DFT results

We ran PBEsol on SrHfO3 crystallized in a perovskite lattice (biaxially strained (001) film, ε = +3%, Pnma structure) (remark: not checked against measurements) and found that its softest optical mode frequency at Γ (20 atoms per cell, LO-TO splitting not included) is 64 cm-1 and its highest optic-mode wavenumber at the Brillouin-zone centre (cell of 20 atoms, LO–TO splitting omitted) is 783 cm-1.

When perovskite CaTiO3 with 1 Sc_Ti and 1 Ta_Ti substitutions in 8 formula units (most stable of the configurations tested, unstressed, P1 space group) is calculated with PBEsol (remark: not checked against measurements), the softest optical mode frequency at Γ (40 atoms per cell, LO-TO splitting not included) is 51 cm-1 and the highest optic-mode wavenumber at the Brillouin-zone centre (cell of 40 atoms, LO–TO splitting omitted) is 832 cm-1.

When TiO2 with a rutile-type crystal structure ((110) film at +2% biaxial strain, space group Ima2) is calculated with PBEsol (remark: not checked against measurements), the softest optical mode frequency at Γ (24 atoms per cell, LO-TO splitting not included) is 28 cm-1 and the highest optic-mode wavenumber at the Brillouin-zone centre (cell of 24 atoms, LO–TO splitting omitted) is 784 cm-1.

We ran PBEsol on CaTiO3 crystallized in a perovskite lattice ((110) film at +2% biaxial strain, space group Pna21) (remark: not checked against measurements) and found that its softest optical mode frequency at Γ (20 atoms per cell, LO-TO splitting not included) is 95 cm-1 and its highest optic-mode wavenumber at the Brillouin-zone centre (cell of 20 atoms, LO–TO splitting omitted) is 783 cm-1.

We ran PBEsol on Ruddlesden-Popper Sr3Ti2O7 with 2 Sn for Ti in 2 formula units (lowest arrangement found, stress-free, space group P21/m) (remark: not checked against measurements) and found that its softest optical mode frequency at Γ (24 atoms per cell, LO-TO splitting not included) is 26 cm-1 and its highest optic-mode wavenumber at the Brillouin-zone centre (cell of 24 atoms, LO–TO splitting omitted) is 780 cm-1.

We ran PBEsol on rutile TiO2 with 2 La for Ti and 1 O vacancy in 8 formula units (lowest arrangement found, (101) film clamped to the lattice of SnO2, space group P1) (remark: not checked against measurements; the rutile cell is probably only metastable; the rutile cell is partly reconstructed; for one orientation of the dopants) and found that its softest optical mode frequency at Γ (23 atoms per cell, LO-TO splitting not included) is 65 cm-1 and its highest optic-mode wavenumber at the Brillouin-zone centre (cell of 23 atoms, LO–TO splitting omitted) is 846 cm-1.

We ran PBEsol on a (001) SrO/BaO superlattice in the rock-salt structure ((m, n) = (2, 1) cation layers, stress σ = 0, space group I4/mmm) (remark: not checked against measurements) and found that its softest optical mode frequency at Γ (24 atoms per cell, LO-TO splitting not included) is 51 cm-1 and its highest optic-mode wavenumber at the Brillouin-zone centre (cell of 24 atoms, LO–TO splitting omitted) is 457 cm-1.

We ran PBEsol on anatase TiO2 with 1 Ba for Ti and 2 interstitial H in 16 formula units (lowest arrangement found, stress-free, space group C2) (remark: not checked against measurements) and found that its softest optical mode frequency at Γ (50 atoms per cell, LO-TO splitting not included) is 41 cm-1 and its highest optic-mode wavenumber at the Brillouin-zone centre (cell of 50 atoms, LO–TO splitting omitted) is 3442 cm-1.

We ran PBEsol on LaAlO3 crystallized in a perovskite lattice ((001) film coherently strained by +3% in plane, Imma space group) (remark: not checked against measurements) and found that its softest optical mode frequency at Γ (20 atoms per cell, LO-TO splitting not included) is 41 cm-1 and its highest optic-mode wavenumber at the Brillouin-zone centre (cell of 20 atoms, LO–TO splitting omitted) is 722 cm-1.

We ran PBEsol on an anatase cell of 8 TiO2 units with 1 Ga and 1 Sb occupying Ti positions (most stable of the configurations tested, unstressed P-42m structure) (remark: not checked against measurements) and found that its softest optical mode frequency at Γ (24 atoms per cell, LO-TO splitting not included) is 65 cm-1 and its highest optic-mode wavenumber at the Brillouin-zone centre (cell of 24 atoms, LO–TO splitting omitted) is 806 cm-1.

We ran PBEsol on rutile-structured TiO2 with In-for-Ti and F-for-O substitutions (2 and 2, respectively, per 8-f.u. supercell) (lowest arrangement found, stress-free, space group Amm2) (remark: not checked against measurements) and found that its softest optical mode frequency at Γ (24 atoms per cell, LO-TO splitting not included) is 72 cm-1 and its highest optic-mode wavenumber at the Brillouin-zone centre (cell of 24 atoms, LO–TO splitting omitted) is 796 cm-1.

When rutile TiO2 with 2 Bi for Ti and 1 O vacancy in 12 formula units (lowest arrangement found, stress-free, space group Pm) is calculated with PBEsol (remark: not checked against measurements; the rutile cell is partly reconstructed; the rutile cell can't hold a distortion that may lower it), the softest optical mode frequency at Γ (35 atoms per cell, LO-TO splitting not included) is 17 cm-1 and the highest optic-mode wavenumber at the Brillouin-zone centre (cell of 35 atoms, LO–TO splitting omitted) is 851 cm-1.

When Ruddlesden-Popper Sr5Ti4O13 ((001) film at +3% biaxial strain, space group Cmc21) is calculated with PBEsol (remark: not checked against measurements), the softest optical mode frequency at Γ (44 atoms per cell, LO-TO splitting not included) is 58 cm-1 and the highest optic-mode wavenumber at the Brillouin-zone centre (cell of 44 atoms, LO–TO splitting omitted) is 796 cm-1.

We ran PBEsol on a rutile TiO2 supercell (8 formula units) containing 2 interstitial H plus 1 Ca substituting for Ti (most stable of the configurations tested, unstressed, monoclinic Cm) (remark: not checked against measurements) and found that its softest optical mode frequency at Γ (26 atoms per cell, LO-TO splitting not included) is 82 cm-1 and its highest optic-mode wavenumber at the Brillouin-zone centre (cell of 26 atoms, LO–TO splitting omitted) is 3222 cm-1.

When a (001) superlattice of rutile TiO2 and SnO2 (3 and 1 cation planes in turn, stress-free, space group Imma) is calculated with PBEsol (remark: not checked against measurements), the softest optical mode frequency at Γ (24 atoms per cell, LO-TO splitting not included) is 53 cm-1 and the highest optic-mode wavenumber at the Brillouin-zone centre (cell of 24 atoms, LO–TO splitting omitted) is 784 cm-1.

We ran PBEsol on SrTiO3 crystallized in a perovskite lattice ((111) layer lattice-matched to BaSnO3 by in-plane strain, space group No. 9, Cc) (remark: not checked against measurements) and found that its softest optical mode frequency at Γ (20 atoms per cell, LO-TO splitting not included) is 62 cm-1 and its highest optic-mode wavenumber at the Brillouin-zone centre (cell of 20 atoms, LO–TO splitting omitted) is 772 cm-1.

We ran PBEsol on Al-doped rutile TiO2 with 2 Al replacing Ti and 1 O vacancy per 8 formula units (epitaxial (110) film at a biaxial strain of +1%, most stable of the arrangements tested, Cm phase) (remark: not checked against measurements) and found that its softest optical mode frequency at Γ (23 atoms per cell, LO-TO splitting not included) is 61 cm-1 and its highest optic-mode wavenumber at the Brillouin-zone centre (cell of 23 atoms, LO–TO splitting omitted) is 844 cm-1.

We ran PBEsol on rutile TiO2 with 1 Ti replaced by Zr in a supercell of 8 formula units (relaxed to zero stress, C2/m symmetry) (remark: not checked against measurements) and found that its softest optical mode frequency at Γ (24 atoms per cell, LO-TO splitting not included) is 30 cm-1 and its highest optic-mode wavenumber at the Brillouin-zone centre (cell of 24 atoms, LO–TO splitting omitted) is 800 cm-1.

When anatase TiO2 with 2 In for Ti and 2 Cl for O in 8 formula units (lowest arrangement found, stress-free, space group Cm) is calculated with PBEsol (remark: not checked against measurements; the anatase cell is probably only metastable), the softest optical mode frequency at Γ (24 atoms per cell, LO-TO splitting not included) is 54 cm-1 and the highest optic-mode wavenumber at the Brillouin-zone centre (cell of 24 atoms, LO–TO splitting omitted) is 862 cm-1.

We ran PBEsol on anatase TiO2 with 1 Mg for Ti and 2 Sb for Ti in 8 formula units (lowest arrangement found, stress-free, space group P2) (remark: not checked against measurements) and found that its softest optical mode frequency at Γ (24 atoms per cell, LO-TO splitting not included) is 65 cm-1 and its highest optic-mode wavenumber at the Brillouin-zone centre (cell of 24 atoms, LO–TO splitting omitted) is 822 cm-1.

We ran PBEsol on perovskite SrTiO3 with 2 In for Ti and 1 O vacancy in 8 formula units (lowest arrangement found, stress-free, space group P1) (remark: not checked against measurements) and found that its softest optical mode frequency at Γ (39 atoms per cell, LO-TO splitting not included) is 40 cm-1 and its highest optic-mode wavenumber at the Brillouin-zone centre (cell of 39 atoms, LO–TO splitting omitted) is 831 cm-1.

When (La, Sc) co-substituted perovskite SrTiO3 (2 La on Sr sites and 2 Sc on Ti sites per 8 formula units) (one quasi-random cell, stress-free, space group Cc) is calculated with PBEsol (remark: not checked against measurements; its symmetry isn't settled), the softest optical mode frequency at Γ (40 atoms per cell, LO-TO splitting not included) is 14 cm-1 and the highest optic-mode wavenumber at the Brillouin-zone centre (cell of 40 atoms, LO–TO splitting omitted) is 790 cm-1.

When rutile-structured TiO2 with Ti-site co-substitution of 2 Ga and 1 Mo per 8-f.u. supercell (most stable configuration found, fully relaxed cell, orthorhombic Imm2) is calculated with PBEsol (remark: not checked against measurements), the softest optical mode frequency at Γ (24 atoms per cell, LO-TO splitting not included) is 44 cm-1 and the highest optic-mode wavenumber at the Brillouin-zone centre (cell of 24 atoms, LO–TO splitting omitted) is 847 cm-1.

When an anatase cell of 8 TiO2 units in which lanthanum replaces 2 of the titanium atoms and 1 oxygen atom is missing (most stable of the configurations tested, unstressed, P1 space group) is calculated with PBEsol (remark: not checked against measurements; the anatase cell is probably only metastable; the anatase cell is partly reconstructed), the softest optical mode frequency at Γ (23 atoms per cell, LO-TO splitting not included) is 49 cm-1 and the highest optic-mode wavenumber at the Brillouin-zone centre (cell of 23 atoms, LO–TO splitting omitted) is 865 cm-1.